Simulation summary

reaction HfH(Cp)* → HfH* + (Cp)* on Hf/N-terminated HfN(100) by r2SCAN+rVV10//rev-vdW-DF2 (remark: this method puts whole depositions too far uphill) -> reaction energy for separately adsorbed reactants and products 1.23 eV
Ru in P6₃/mmc, ordered substitutional alloy with Cr occupying 1/16 of the Ru sites, charge-neutral Ru₁₅Cr cell with P6̄m2 symmetry, under [0001] uniaxial tensile stress, remaining stresses zero by DFT-r2SCAN -> transverse strain perpendicular to the loading direction and to [21̄1̄0] at 15% tensile strain -2.4 %
hexagonal La₂O₃, complex formed by germanium replacing lanthanum and aluminum replacing lanthanum, charge -3, at a 4-fold site of O, C1 symmetry, local vibrational mode: the 3rd highest of 4 by DFT-r2SCAN -> fraction of the mode's kinetic energy on an O atom 1.80 Å from the defect's Al (larger fraction of 2 such atoms) 0.31, kinetic energy distribution (KED) fraction for the Al atom in the defect 0.28, mode kinetic energy fraction on O at 1.80 Å from the defect Al atom (lower value of 2 such neighbors) 0.27, mode kinetic energy fraction on O at 1.79 Å from the defect's Al 0.05, mode kinetic energy fraction on O at 1.75 Å from the defect's Al 0.03, inclination to the c axis of the motion of the aluminum atom in the defect 67 deg
Ga-Zn-O in the amorphous phase (Ga:Zn at. ratio 2:1), Ga atom (with a share of the trapped electrons; neighbours O at 1.89, 1.94 and 1.99 Å; nearest metal Ga at 2.44 Å; 3.18 Å from the defect) at interstitial H (charge -1; as a hydroxyl; nearest metals Ga at 2.4 Å, Zn at 2.5 Å, Zn at 2.7 Å, Ga at 3.2 Å and Ga at 3.2 Å) by HSE06 on r2SCAN geometries (remark: such values missed their lab check; a learned potential made the glass; metals trap two of the electrons) -> ⁷¹Ga QCC (C_Q) -27.8 MHz, ηQ 0.83
cubic Y₂O₃ in Ia3̄, complex formed by nitrogen replacing oxygen and nitrogen replacing oxygen, charge -1, spin 1/2, about C2 symmetry, nucleus: Y with 2 N at 2.25 to 2.26 Å and 4 O at 2.30 to 2.35 Å, 2.25 Å from the atom with the most spin by r2SCAN on HSE06 geometries (remark: this charge is never the stable one; the isotropic part lacks core polarization) -> ⁸⁹Y isotropic hyperfine coupling constant 11.2 MHz, anisotropic ⁸⁹Y hyperfine parameter b (A∥ = a + 2b) 0.18 MHz
amorphous form of In₂O₃, In atom (neighbours O at 2.04, 2.09, 2.12 and 2.12 Å; nearest metal In at 3.10 Å; 3.42 Å from the defect) at interstitial H (charge +1; as a hydroxyl; nearest metals In at 2.6 Å, In at 2.6 Å, In at 2.6 Å, In at 2.7 Å and In at 2.8 Å) by LAK on r2SCAN geometries (remark: such values missed their lab check, which had only other elements; a learned potential made the glass) -> ¹¹⁵In quadrupolar coupling constant C_Q 218 MHz, ηQ 0.23
β-Ga₂O₃ in C2/m, gold replacing gallium, Ga site with 6 O ligands, mean bond length 2.00 Å, net spin moment 1 μB when the charge is -1 and 0 μB when it is -2 by DD-r2SCAN (remark: it has rearranged away from the named sites) -> ε(-/2-) − Ev 4.37 eV, Ec − ε(-/2-) 1.17 eV
OH-terminated amorphous SiO₂ (4.1 OH nm⁻²), C atom (in a molecule with no bond to the surface; bonded to 3 H and N) of intact adsorbed MeNH2, θ = 0.69 nm⁻² by PBEsol ΔSCF on r2SCAN+rVV10 geometries (remark: its lab check passed, but had no case like this; one small patch, and a learned potential made the glass; the surface is metastable, as it has a lower form) -> C 1s binding energy (referenced to the vacuum level of the adsorbate-free surface, calibrated to one measured line) 291.69 eV
O vacancy whose neighbors include 2 N in place of 2 O, near the interface of a-Al₂O₃ on a-In₃GaZn₂O₈, distance from interface 1 into the amorphous In₃GaZn₂O₈: 0.4 Å by HISS (remark: one site in one model; shallow levels aren't counted; involves a charge at which two N have bonded as N2 or its anion; includes a wider rearrangement of the stack) -> stable charge state at the a-In₃GaZn₂O₈ VBM 6 e
diamond(001) (2×1), H-covered apart from the site, reaction SiH2(g) → SiH2* (addition to dangling bonds; one Si atom bonds to the bare site) at a bare C atom, C-H at a neighbouring site, 1.01 nm² periodic surface cell by r2SCAN+rVV10 -> Si-C bond length of the newly formed bond in the product 1.90 Å
zb-ZnS(110), bare, etch step (*Cl)(*SH)2ZnCl → the surface without it + ZnCl2(g) (ZnCl2 leaving; once the site has reacted with 2 HCl), simulation cell with a 1.22 nm² cross-section parallel to the surface by r2SCAN+rVV10 -> ZPE(separated products) − ZPE(reactants) -0.03 eV
Al-doped GaN (P63mc, 2.78% of Ga sites substituted, 1.2×10²¹ cm⁻³), neutral dopants arranged periodically, fixed undoped r2SCAN cell, without spin-orbit interaction by HSE06 on r2SCAN geometries (remark: not checked against measurements) -> conduction band velocity normalized to the undoped band's at the level one electron per dopant would reach (corrected for the dopant array's band folding) 1, unfolded conduction-band spectral weight at the Fermi level expected for one electron per dopant 100 %, proportion of conduction-band wavefunction weight on Al sites at EF assuming one electron per dopant 0.4 %, host CB weight on the substitution site before doping (at EF for one electron per dopant) 1.0 %
Si(111) with a single hydrogen atom chemisorbed on each first-layer silicon atom, etch step (*Si)GeCl3 + HF(g) + H2O(g) → *SiH + GeCl3F(g) + H2O(g) (HF breaking the last Ge-Si back bond, with H2O as the proton's relay), computational cell spanning 1.15 nm² in the surface plane by rev-vdW-DF2//r2SCAN+rVV10 (remark: not checked against measurements) -> coadsorption energy E_coads of both reactant molecules (negative = bound) -0.80 eV, relative energy of the separated products (separated reactants = 0) 0.43 eV, adsorbed product complex energy with respect to the isolated reactants -0.04 eV, desorption energy E_des of both gas-phase products 0.47 eV
encounter complex for gas-phase conversion of Hf(CH₃)Cl₃ and Al(CH₃)₃ into Hf(CH₃)₂Cl₂ and Al(CH₃)₂Cl by ligand exchange, in the singlet electronic state by PBE0-D3(BJ)//ωB97X-D3(BJ) (remark: not checked against measurements) -> ΔH(298 K) relative to separated reactants -81.6 kJ/mol
zinc selenide ZnSe, selenium self-interstitial, total magnetic moment 1 μB for q = +1 and 0 μB for q = 0 by DFT-HSE06 (remark: such values missed their lab check) -> Franck–Condon relaxation energy in charge state +1 after a vertical transition from charge state 0 0.30 eV, Huang–Rhys factor in charge state +1, starting from the geometry of charge state 0 20, effective vibrational energy ħΩ of the charge +1 state along the +1/0 configuration coordinate 13 meV, Franck–Condon relaxation energy in charge state 0 after a vertical transition from charge state +1 0.36 eV, Huang–Rhys factor in charge state 0, starting from the geometry of charge state +1 21, effective vibrational energy ħΩ of the charge 0 state along the +1/0 configuration coordinate 16 meV
beta-Si₃N₄ in P6₃/m, complex formed by titanium replacing silicon and magnesium replacing silicon, most stable geometry for each charge state by DD-r2SCAN (remark: not checked against measurements) -> ε(-/2-) − Ev 1.92 eV, d(ET − EV)/dp, -1/-2 level 1 meV/GPa, ∂(E_CBM − ε(-1/-2))/∂P 14 meV/GPa
reaction Ni(Me-amd)* + H* → Ni* + HMe-amd* on Ni/Si-terminated NiSi(010) (axes b < a < c), HMe-amd: N,N'-dimethylacetamidine, Me-amd: N,N'-dimethylacetamidinate by RPBE//rev-vdW-DF2 (remark: this method puts whole depositions too far uphill) -> reaction energy for separately adsorbed reactants and products 0.36 eV
α-Al2O3 in R-3c, Cl on O's site next to Zn on Al's site, charge +1, spin 1/2, about C1 symmetry, nucleus: Cl with 3 Al at 2.14 to 2.25 Å and 1 Zn at 2.41 Å, part of the defect, 2.7 Å from the atom with the most spin by r2SCAN on HSE06 geometries (remark: the sign means little, as η is near 1) -> ³⁵Cl quadrupole coupling constant 12.2 MHz
MFM capacitor at V = 0 (film: Pca21 Hf₀.₅Zr₀.₅O₂ (001), both electrodes: IrO₂ (100) with O termination), 8 cation planes thick, ordered alloy, rutile IrO2 strained to fit the film, abrupt single-domain model, polarization counted from cubic fluorite, with 1 O added for each outermost cation at its top interface, polarized away from the top interface by TASK on r2SCAN+rVV10 geometries (remark: not checked against measurements; the film became distorted at an interface; the reference film became distorted at an interface) -> electron barrier shift ΔΦe at the upper interface (nonstoichiometric minus stoichiometric) 0.30 eV
reaction AlH(CH₃)₂* → AlH(CH₃)* + CH₃* on Al-terminated θ-CuAl₂(001) precovered with 2.2 hfac per nm², 1.83 nm² cell, hfac: hexafluoroacetylacetonate by harmonic transition-state theory on optB88-vdW//rev-vdW-DF2 (remark: the same calculation in rev-vdW-DF2 missed its lab check on clean surfaces' barriers; counts from the reactant's rearranged layer; the search may have missed a lower arrangement of the layer) -> decadic logarithm of the reactive sticking coefficient at 300 °C in the absence of blocking by the layer 0.0
Ir(111), with a quarter layer of O in fcc hollows (2×2), Si atom (bonded to C and 3 Cl) of intact adsorbed SiMeCl3, coverage 0.98 per nm² by PBEsol ΔSCF on r2SCAN+rVV10 geometries (remark: not checked against measurements; at best metastable, as a reacted form is lower) -> core-level Si 2p3/2 binding-energy shift (relative to Si bonded to C and 3 Cl in gaseous SiMeCl3, after adding the adsorbate-free surface's work function) -0.95 eV
Ga7AlAs8 in F-43m, C on Al's site, an ordered alloy by r2SCAN with HSE06 band edges (remark: spin-orbit coupling matters here, and is left out; a charge may not be stable; this method missed its lab check) -> ε(+/0) − Ev 1.00 eV, Ec − ε(+/0) 0.48 eV, ε(0/-) − Ev 1.24 eV, Ec − ε(0/-) 0.25 eV
monoclinic ZrO₂, rhenium replacing zirconium, defect charge of +3 by DFT-r2SCAN -> q_Bader(O) for one atom 1.8 Å from the defect center -1.02 e, O Bader charge averaged over 2 atoms of the type with the lower signed value among 2 types 1.9 Å from the defect center -1.14 e, Bader charge of one O atom 1.9 Å from the defect center (higher value of the 2 types at that distance) -1.04 e, q_Bader(O) for one atom 2.0 Å from the defect center -1.16 e, mean QTAIM charge q(O) of 2 atoms 2.2 Å from the centre of the defect -1.25 e, q_Bader(Zr) for one atom 3.4 Å from the defect center 2.67 e
the reactant complex of the gas-phase protolysis YCl3 + HCOOH → Y(HCOO)Cl2 + HCl, singlet by ωB97X-D3(BJ) -> H-Cl bond distance (bond that forms during the reaction) 2.04 Å, Mayer bond order of the new H–Cl bond made by the reaction 0.18